DFT results

We ran r2SCAN molecular dynamics on the recoil ejection of SiH3 from the surface of H-capped Si(110) (one H per top Si) after extra H uptake of 6.4 per nm² (kick along the outward normal to the group SiH3 as a whole, which has 1 Si-Si bond to the surface and whose Si lies 1.36 Å below the highest atom, 1.25 nm² cell at 0 K) (remark: not checked against measurements) and found that its residual outward E_trans of escaped SiH3 (est., E_recoil = 5.11 eV) is 0.43 eV, its residual outward E_trans of escaped SiH3 (est., E_recoil = 5.332 eV) is 0.82 eV and its residual outward E_trans of escaped SiH3 (est., E_recoil = 5.804 eV) is 1.57 eV.

When a surface Cu atom (bonded to 8 Cu, and to Sn of the adsorbate; level with the adsorbate-free surface's top heavy atom; one of 2 alike) beside reacted Sn(NMe2)4 (split into C6H18N3Sn (on Cu) and C2H6N (on Cu)) on bare Cu(100) (coverage 0.99 per nm²) is calculated with r2SCAN+rVV10 (remark: other products may be lower), the lower end of the Cu–Cu bond-length range is 2.46 Å, the upper end of the Cu–Cu bond-length range is 2.61 Å and the Cu–Sn(ads) bond length is 2.66 Å.

We ran LDA on r2SCAN+rVV10 geometries on a freestanding (101)-oriented tetragonal Hf0.5Zr0.5O2 (P42/nmc) thin film with a thickness of 6 cation layers (indexed on a 3.6 × 3.6 × 5.2 Å cell, Hf and Zr in alternate planes, bare, doped with 2 Ga for Hf and 1 O vacancy per 45 Å² cell, dopants in the second cation layer) (remark: the same calculation in r2SCAN+rVV10 missed its lab check; the doped film is only metastable; the doped film is only metastable with the dopants in the middle) and found that its Ga segregation energy relative to the film center, negative when favorable is -0.232 eV per Ga.

We ran r2SCAN+rVV10 on a Ru_{i} center in orthorhombic antimony(III) selenide in Pnma, orthorhombic and found that its shortest Ru–Sb bond length, q = +3 is 2.49 Å, its shortest Ru–Sb bond length, q = +2 is 2.47 Å and its shortest Ru–Se bond length, q = -2 is 2.53 Å.

When the (C_{Si}–Mg_{Si}) defect complex in β-trisilicon tetranitride (charge -1, spin 1/2, about C1 symmetry, nucleus: Mg with 4 N at 1.94 to 2.02 Å, part of the defect, 3.24 Å from the atom with the most spin) is calculated with DD-PBE0 on HSE06 geometries, the ²⁵Mg NQCC is 6.52 MHz and the spin-up minus spin-down electron count in the atom's Voronoi cell is -0.002 electrons.

We ran r2SCAN+rVV10 on the etch step HCl(g) → Cl (on 1 Y) + H (on 1 O) (HCl splitting its H-Cl bond, starting over Y and O) on hydroxylated bixbyite Y2O3(111), with 3.1 bridging OH per nm² (1.94 nm² cell) (remark: not checked against measurements; no saddle was found) and found that its activation barrier from the start of the path is 0.00 eV.

We ran transition-state theory with Eckart tunneling on ωB97M-V//ωB97X-D3(BJ) on the gas-phase protolysis ReCl5 + N2H4 → Re(NH2NH)Cl4 + HCl (remark: this method missed its lab check on rates; overstated, as the saddle lies below the reactants; strong spin-orbit coupling is left out) and found that its log₁₀[k∞(100 °C)/(cm³ molec⁻¹ s⁻¹)] is -9.4, its log₁₀[k∞(200 °C)/(cm³ molec⁻¹ s⁻¹)] is -9.8, its log₁₀[k∞(300 °C)/(cm³ molec⁻¹ s⁻¹)] is -10.4 and its log₁₀[k∞(400 °C)/(cm³ molec⁻¹ s⁻¹)] is -10.9.

We ran optB88-vdW on rev-vdW-DF2 geometries on an ordered monolayer of the thiol C10H5F17S (R-SH → RS* + ½ H2, R = 1H,1H,2H,2H-perfluorodecyl) on bare tetragonal W2N(001), of the β-Mo2N type (2.73 molecules per nm², 1 per cell) (remark: not checked against measurements; noisy by about 0.05 eV) and found that its substrate workfunction (WF) before SAM deposition is 4.23 eV.

We ran optB88-vdW//rev-vdW-DF2 on the reaction HfCp(NH)* → Hf(NH)* + (Cp)* on Hf/N-terminated HfN(100) (remark: the same calculation in rev-vdW-DF2 missed its lab check) and found that its Ea from the adsorbed reactant is 1.50 eV.

When a single In adatom on Mo(100) is calculated with transition-state theory on r2SCAN+rVV10 with PBEsol's prefactor (remark: this method missed its lab check on barriers; the slab's magnetism may be an artefact; the prefactor is assumed, and may be tenfold off), the Γex per path for adatom exchange with a surface atom at 25 °C is 7.3e-11 s⁻¹, the Γex per path for adatom exchange with a surface atom at 100 °C is 2.6e-06 s⁻¹, the Γex per path for adatom exchange with a surface atom at 250 °C is 0.42 s⁻¹ and the Γex per path for adatom exchange with a surface atom at 400 °C is 320 s⁻¹.

When [Hg(HSO4)(H2O)5]+ in water (octahedral, singlet, ligand bound by 1 sulfuryl O, protonated at sulfuryl O; ligand, in any protonation state: sulfate) is calculated with ωB97M-V/SMD//B3LYP-D4 with 12 explicit outer waters, the total IAO charge on the outer water molecules is 0.40 e.

When one Zn atom on substrate-free monolayer 1H-WSe2 with a W-centred vacancy including three of its first-shell Se atoms (cut from the top face) (where it lands from above, in a periodic sheet of 77 atoms) is calculated with HSE06+rVV10 on r2SCAN+rVV10 geometries, the E_HOMO − E_vac (atom side) is -5.49 eV and the E_LUMO − E_vac (atom side) is -4.53 eV.